Compound & Space group & Case & Theory & Remark & Si-29 contact hyperfine constant [MHz] & ²⁹Si anisotropic hyperfine parameter b (with A∥ = a + 2b) [MHz] \\
\hline
3C-SiC & F-43m & Mg on Si's site, 3C polytype, charge 0, spin 1, about C3v symmetry, nucleus: Si with 4 C at 1.86 to 1.89 Å, 1.86 Å from the atom with the most spin, mean of 6 alike & r2SCAN on HSE06 geometries & the isotropic part lacks core polarization & 10.3 & -0.59 \\